{"formula": "BaAuSn₃", "sg": "I4mm, tetragonal", "xc": "DFT (r2SCAN)", "phonon cutoff energy [meV]": 20}
{"formula": "BaAu₂SnS₄", "sg": "I222, orthorhombic", "case": "at 300 K", "xc": "r²SCAN+rVV10", "a-axis κph within one 100 nm crystallite [W/m·K]": 1.4, "lattice contribution to the thermal conductivity along b within one grain of size 100 nm [W/m·K]": 0.51, "lattice thermal conductivity along the c axis within a single 100 nm grain [W/m·K]": 0.93}
{"formula": "Ag₂CuAsS₄", "sg": "I4̄, tetragonal", "xc": "DFT (r2SCAN)", "single-crystal elastic constant C16 [GPa]": -1.7}
{"formula": "Sr₂V₃O₉", "sg": "Cc, monoclinic", "xc": "r²SCAN+U", "max. phonon frequency [1/cm]": 979, "highest longitudinal-optic mode frequency at the Brillouin zone centre [1/cm]": 976, "mean vibrational frequency [1/cm]": 375, "Debye temperature θD from the average phonon frequency [K]": 719, "maximum phonon gap [1/cm]": 220, "zero-point energy (ZPE) [meV per atom]": 69.7}